Calculated properties

anatase TiO2 (I41/amd), F_i migration, path: the lowest for long-range travel within one plane, charge +1; r²SCAN (remark: a rival form or path lies close; not checked against measurements); pressure derivative of the migration barrier, dE_m/dP: 0.6 Å³; strain derivative of the migration barrier for biaxial strain in the (001) plane (tensile positive): -41 meV/%; lower limit over orientations of the slope of hopping barrier versus tensile strain, uniaxial loading along [100]: -28 meV/%; maximum strain derivative of the migration barrier over orientations, uniaxial stress along [100] (tensile strain positive): -5 meV/%
wurtzite AlN (P63mc), Zn migration by the interstitial mechanism, path: the lowest for long-range travel within one plane, charge +2; HSE06 (remark: a rival form or path lies close; not checked against measurements); pressure derivative of the migration barrier, dE_m/dP: 3.0 Å³; strain derivative of the migration barrier for biaxial strain in the (001) plane (tensile positive): 59 meV/%; lower limit over orientations of the slope of hopping barrier versus tensile strain, uniaxial loading along [100]: 19 meV/%; maximum strain derivative of the migration barrier over orientations, uniaxial stress along [100] (tensile strain positive): 24 meV/%
cubic Y2O3 (Ia-3), Na migration by the interstitial mechanism, path: the lowest for long-range travel, charge +1; PBEsol (remark: a rival form or path lies close; not checked against measurements); pressure derivative of the migration barrier, dE_m/dP: 3.6 Å³; lowest slope of migration energy vs. tensile biaxial strain in the (001) plane among hop orientations: -50 meV/%; strain derivative of the migration barrier for biaxial strain in the (001) plane (tensile positive), maximum over orientations: -10 meV/%; lower limit over orientations of the slope of hopping barrier versus tensile strain, uniaxial loading along [110]: -59 meV/%; maximum strain derivative of the migration barrier over orientations, uniaxial stress along [110] (tensile strain positive): 38 meV/%
wurtzite GaN (P63mc), B_i migration, path: the lowest for long-range travel within one plane, charge +1; HSE06 (remark: a rival form or path lies close; not checked against measurements); pressure derivative of the migration barrier, dE_m/dP: -5.1 Å³; strain derivative of the migration barrier for biaxial strain in the (001) plane (tensile positive): 279 meV/%; lower limit over orientations of the slope of hopping barrier versus tensile strain, uniaxial loading along [100]: 54 meV/%; maximum strain derivative of the migration barrier over orientations, uniaxial stress along [100] (tensile strain positive): 176 meV/%
alpha-Al2O3 (R-3c), Be migration by the vacancy mechanism, path: the lowest for long-range travel within one plane, on Al's site, paired with a vacancy of Al, charge -4; r²SCAN (remark: the pair may not be bound; a rival form or path lies close; not checked against measurements); pressure derivative of the migration barrier, dE_m/dP: 5.5 Å³; strain derivative of the migration barrier for biaxial strain in the (001) plane (tensile positive): -66 meV/%; lower limit over orientations of the slope of hopping barrier versus tensile strain, uniaxial loading along [100]: -57 meV/%; maximum strain derivative of the migration barrier over orientations, uniaxial stress along [100] (tensile strain positive): 35 meV/%
Ge-I, Ta_i migration, path: the lowest for long-range travel, charge +1; r²SCAN (remark: this method missed its lab check); pressure derivative of the migration barrier, dE_m/dP: 16.2 Å³; lowest slope of migration energy vs. tensile biaxial strain in the (001) plane among hop orientations: -116 meV/%; strain derivative of the migration barrier for biaxial strain in the (001) plane (tensile positive), maximum over orientations: -84 meV/%; lower limit over orientations of the slope of hopping barrier versus tensile strain, uniaxial loading along [110]: -105 meV/%; maximum strain derivative of the migration barrier over orientations, uniaxial stress along [110] (tensile strain positive): -9 meV/%
face-centered cubic Pt, C_i migration, path: the lowest for long-range travel; PBEsol (remark: this method missed its lab check); pressure derivative of the migration barrier, dE_m/dP: 0.1 Å³; lowest slope of migration energy vs. tensile biaxial strain in the (111) plane among hop orientations: -165 meV/%; strain derivative of the migration barrier for biaxial strain in the (111) plane (tensile positive), maximum over orientations: 54 meV/%; slope of the hopping barrier versus tensile strain for uniaxial loading along [100]: 0 meV/%
B1 MgO, diffusion of oxygen-site chlorine via oxygen vacancies, path: the lowest for long-range travel, charge +1; r²SCAN (remark: a rival form or path lies close; a doubtful electronic state; not checked against measurements); pressure derivative of the migration barrier, dE_m/dP: 10.8 Å³; lowest slope of migration energy vs. tensile biaxial strain in the (001) plane among hop orientations: -233 meV/%; strain derivative of the migration barrier for biaxial strain in the (001) plane (tensile positive), maximum over orientations: -118 meV/%; lower limit over orientations of the slope of hopping barrier versus tensile strain, uniaxial loading along [110]: -162 meV/%; maximum strain derivative of the migration barrier over orientations, uniaxial stress along [110] (tensile strain positive): -41 meV/%
cubic Sc2O3, diffusion of oxygen-site carbon via oxygen vacancies, path: the lowest for long-range travel, charge 0; PBEsol (remark: a rival form or path lies close; not checked against measurements); pressure derivative of the migration barrier, dE_m/dP: 11.6 Å³; lowest slope of migration energy vs. tensile biaxial strain in the (001) plane among hop orientations: -248 meV/%; strain derivative of the migration barrier for biaxial strain in the (001) plane (tensile positive), maximum over orientations: -81 meV/%; lower limit over orientations of the slope of hopping barrier versus tensile strain, uniaxial loading along [110]: -140 meV/%; maximum strain derivative of the migration barrier over orientations, uniaxial stress along [110] (tensile strain positive): -10 meV/%
diamond cubic Si (Fd-3m), He_i migration, path: the lowest for long-range travel, charge 0; r²SCAN (remark: this method missed its lab check); pressure derivative of the migration barrier, dE_m/dP: 1.9 Å³; strain derivative of the migration barrier for biaxial strain in the (001) plane (tensile positive): -15 meV/%; lower limit over orientations of the slope of hopping barrier versus tensile strain, uniaxial loading along [110]: -29 meV/%; maximum strain derivative of the migration barrier over orientations, uniaxial stress along [110] (tensile strain positive): 16 meV/%
fcc Cu, diffusion of copper-site indium via copper vacancies, path: the lowest for long-range travel; PBEsol (remark: this method missed its lab check); pressure derivative of the migration barrier, dE_m/dP: 1.7 Å³; lowest slope of migration energy vs. tensile biaxial strain in the (111) plane among hop orientations: -29 meV/%; strain derivative of the migration barrier for biaxial strain in the (111) plane (tensile positive), maximum over orientations: -17 meV/%; lower limit over orientations of the slope of hopping barrier versus tensile strain, uniaxial loading along [100]: -64 meV/%; maximum strain derivative of the migration barrier over orientations, uniaxial stress along [100] (tensile strain positive): 37 meV/%
fcc Al, diffusion of aluminum-site ruthenium via aluminum vacancies, path: the lowest for long-range travel; RPBE (remark: a rival form or path lies close; the same calculation in PBEsol missed its lab check); pressure derivative of the migration barrier, dE_m/dP: 11.2 Å³; lowest slope of migration energy vs. tensile biaxial strain in the (111) plane among hop orientations: -63 meV/%; strain derivative of the migration barrier for biaxial strain in the (111) plane (tensile positive), maximum over orientations: -51 meV/%; lower limit over orientations of the slope of hopping barrier versus tensile strain, uniaxial loading along [100]: -33 meV/%; maximum strain derivative of the migration barrier over orientations, uniaxial stress along [100] (tensile strain positive): -7 meV/%
body-centered cubic Nb, diffusion of niobium-site zinc via niobium vacancies, path: the lowest for long-range travel; RPBE (remark: an unconfirmed saddle; the same calculation in PBEsol missed its lab check); pressure derivative of the migration barrier, dE_m/dP: 2.2 Å³; lowest slope of migration energy vs. tensile biaxial strain in the (110) plane among hop orientations: -55 meV/%; strain derivative of the migration barrier for biaxial strain in the (110) plane (tensile positive), maximum over orientations: 32 meV/%; slope of the hopping barrier versus tensile strain for uniaxial loading along [100]: -7 meV/%
β-Ga2O3 (C2/m), Ni migration by the interstitial mechanism, path: the lowest for long-range travel along one line, charge +2; r²SCAN (remark: a rival form or path lies close; not checked against measurements); pressure derivative of the migration barrier, dE_m/dP: -4.0 Å³
baddeleyite (ZrO2), Ru_i migration, path: the lowest for long-range travel along one line, charge +4; PBEsol (remark: a rival form or path lies close; not checked against measurements); pressure derivative of the migration barrier, dE_m/dP: 5.6 Å³
zinc-blende GaAs, Ti_i migration, path: the lowest for long-range travel, charge +2; HSE06 (remark: the same calculation in r2SCAN missed its lab check); pressure derivative of the migration barrier, dE_m/dP: 10.3 Å³; lowest slope of migration energy vs. tensile biaxial strain in the (001) plane among hop orientations: -65 meV/%; strain derivative of the migration barrier for biaxial strain in the (001) plane (tensile positive), maximum over orientations: -47 meV/%; lower limit over orientations of the slope of hopping barrier versus tensile strain, uniaxial loading along [110]: -43 meV/%; maximum strain derivative of the migration barrier over orientations, uniaxial stress along [110] (tensile strain positive): -12 meV/%